{"formula": "breithauptite (NiSb)", "sg": "P63/mmc", "measured": "density 8.1 g/cm³ (breithauptite)", "xc": "r2SCAN", "density [g/cm³]": 8.74, "energy above competing phases [meV/atom]": -75, "cohesive energy [eV/atom]": 3.83, "states at Fermi level [per eV per atom]": 0.43}
{"formula": "Ba3ScRuAsO4", "sg": "P4/nmm, #129", "xc": "r2SCAN+rVV10", "density [g/cm³]": 6.21, "energy above competing phases [meV/atom]": 12, "cohesive energy [eV/atom]": 5.86, "states at Fermi level [per eV per atom]": 0.09}